Calculations on C15H18N2O3 [P-1, No. 2] with r2SCAN+rVV10 yield an energy above hull of 232 meV/atom, a cohesive energy of 4.78 eV/atom and a density of 1.44 g/cm³.
With r²SCAN, we obtain for Ba2Ag8Se7 [Pmn21, No. 31] a hole mass (along c) of 0.53 m_e, a hole mass (along b) of 0.99 m_e and a hole mass (along a) of 6.0 m_e.
Calculations on Sr5Ca4 [I4/mmm, No. 139] with r²SCAN yield a resistivity times mean free path along worst axis of 24.0 ×10⁻¹⁶ Ω m² and a spin polarisation of current of -2 %.
Calculations on Nb5Cu4Si4 [I4/m] with r²SCAN yield an interband ε2 (0.5 eV) of 53, an interband ε2 (0.75 eV) of 42, an interband ε2 (1 eV) of 37, an interband ε2 (1.25 eV) of 35, an interband ε2 (1.5 eV) of 28 and an interband ε2 (2 eV) of 20.
With r²SCAN, we obtain for KCd4P3 [R-3m, No. 166] a bulk modulus of 44 GPa.
With r2SCAN+rVV10, we obtain for LaInBi2 [P4/mmm, No. 123] a nearest neighbours (In–Bi) of 3.42 Å and a nearest neighbours (La–Bi) of 3.42 Å.
Calculations on Mg3GaSn2 [Cmmm, No. 65] with r²SCAN yield an electrons per atom (filled shells, Sn 5p) of 3.4 and a band centre from the Fermi level (filled shells, Sn 5p) of -2.94 eV.
With r²SCAN, we obtain for Sr2LaCu3O6 [P4/mmm, No. 123] an elastic constant (C11) of 223 GPa, an elastic constant (C12) of 91.7 GPa, an elastic constant (C13) of 54.9 GPa, an elastic constant (C33) of 193 GPa, an elastic constant (C44) of 21.0 GPa and an elastic constant (C66) of 70.6 GPa.
With r²SCAN, we obtain for AgSeF6 [Fm-3m, No. 225] a plasma frequency of 2.68 eV, a rms Fermi velocity of 5.62 ×10⁵ m/s and a resistivity times mean free path of 38.4 ×10⁻¹⁶ Ω m².
Calculations on Zr2V3Si4 [P21/c, No. 14] with r²SCAN yield a nearest neighbours (Si–Si) of 2.40 Å, a nearest neighbours (V–Si) of 2.41 Å and a nearest neighbours (Zr–Si) of 2.69 Å.
With r²SCAN, we obtain for K2BO2(OH) [Pnma, No. 62] an electron density of states mass of 0.55 m_e, an effective density of conduction states at 300 K of 1e+19 per cm³, a distance to the next conduction band of 0.93 eV, a hole mass of 5.7 m_e, a hole density of states mass of 12 m_e and an effective density of valence states at 300 K of 9.8e+20 per cm³.
Calculations on VO(SeO4) [C2/c, No. 15] with r2SCAN shifted to the HSE06 gap yield a calculated onset above band gap of 0.24 eV, an onset of direct absorption at 10 per μm of 4.34 eV, a direct absorption at 589 nm of 0.00 per μm and an efficiency of an ideal solar cell 0.5 μm thick by direct absorption of 5.2 %.
Calculations on SrPdAgSn2 [I-4m2, No. 119] with r²SCAN yield a field gradient Vzz (Sr) of -0.37 ×10²¹ V/m², a field gradient's asymmetry (Sr) of 0.00, a quadrupole coupling size (Sr) of 2.74 MHz, a highest NQR line (Sr) of 0.456 MHz, a field gradient Vzz (Pd) of 0.96 ×10²¹ V/m² and a field gradient's asymmetry (Pd) of 0.00.
With r2SCAN+U shifted to the HSE06 gap, we obtain for MnInTeO6 [Pc, No. 7] a calculated onset above band gap of 0.45 eV, an onset of direct absorption at 10 per μm of 2.77 eV, a direct absorption at 589 nm of 0.00 per μm and an efficiency of an ideal solar cell 0.5 μm thick by direct absorption of 6.2 %.
With r²SCAN, we obtain for V11Fe [Immm] a magnetic moment of 0.19 μB/atom.
Calculations on CaLaCu2Ga2 [P-3m1, No. 164] with r²SCAN yield a unscreened plasma energy of free electrons of 4.73 eV, a least unscreened plasma energy over polarisations of 3.65 eV, a lowest plasmon of 12.55 eV, a plasmonic quality −ε1/ε2 at 633 nm of 1.1, a sunlight absorbed by an opaque piece of 34 % and a daylight through a 10 nm film of 46 %.
Calculations on LiCaGe [Pnma, No. 62] with r²SCAN yield a volume of 21.5 Å³/atom.
Calculations on Sr3Sn5 [Cmcm, No. 63] with r²SCAN yield a states at the Fermi level per eV per atom of its element (Sr 4d) of 0.38, a states at the Fermi level per eV per atom of its element (Sn 5s) of 0.028 and a states at the Fermi level per eV per atom of its element (Sn 5p) of 0.36.
Calculations on Y3MoO7 [C2221, No. 20] with r2SCAN+U yield a mean Bader basin volume (Y) of 12.4 Å³, a mean Bader basin volume (Mo) of 9.6 Å³ and a mean Bader basin volume (O) of 13.9 Å³.
Calculations on Sr2Pt3AgSi4 [P-4m2, No. 115] with r²SCAN yield a colour CIELAB (L*) of 81, a colour CIELAB (a*) of -1, a colour CIELAB (b*) of 13 and a colour CIELAB (C*) of 13.
Calculations on Ti2FeAl [P4/mmm, No. 123] with r²SCAN yield a mean Bader basin volume (Ti) of 11.3 Å³, a mean Bader basin volume (Fe) of 17.6 Å³ and a mean Bader basin volume (Al) of 19.2 Å³.
Calculations on Li2YAcTe4 [P2/m] with r²SCAN yield a r2SCAN gap without the coupling of 1.40 eV.
With r2SCAN+rVV10, we obtain for SnSiS3 [P21/c] a shear modulus of 14.4 GPa, a Young's modulus of 34.9 GPa, a Poisson ratio of 0.21, a density of 3.34 g/cm³, a hydrostatic bulk modulus of 17.3 GPa and a universal anisotropy index of 2.9.
Calculations on Mg3FeRh4 [Pmmm, No. 47] with HSE06 yield a calculated band gap of 0.00 eV.